Computed values

With PBE+D3(BJ), we obtain for triclinic Si4O7N (P1) (intermediate pair configuration) (remark: doubtful: it includes the strain energy of another functional's geometry) a pair association energy (negative favors association) of -0.055 eV. Calculations on tetragonal PtCu2(001) surface (I4/mmm) (14.7 Å thick) with MEAM (force field) yield a γ_surf of 1.2 J/m^2. Calculations on rhombohedral GaVC2 (R3m) with GGA-PBEsol (remark: without LO-TO splitting) yield a highest-frequency Γ mode without LO–TO splitting of 802 cm^-1. With GGA-PBEsol, we obtain for a palladium dopant on a copper site in tetragonal Ni6CuAl (P4/mmm) (substitution level 1/4) a lattice parameter a of 3.514 angstrom, a lattice parameter c of 7.037 angstrom, an average nearest-neighbor distance at the 12-coordinate dopant site of 2.511 angstrom and a ΔV/V (per-atom volumes) of 1.043 %.